Computed values

[rev-vdW-DF2] SiBrCl2* ⟶ SiCl2* + Br* on the Si-terminated ZrSi2(021) surface (c < a < b): stretched Si-Br bond length in the TS geometry (bond breaking) = 2.88 Å, magnitude of the imaginary vibrational wavenumber at the saddle point, slab kept rigid = 25 cm⁻¹, net Bader charge of the adsorbate at the transition state = -0.82 e, ZPVE correction to the forward barrier height = -0.02 eV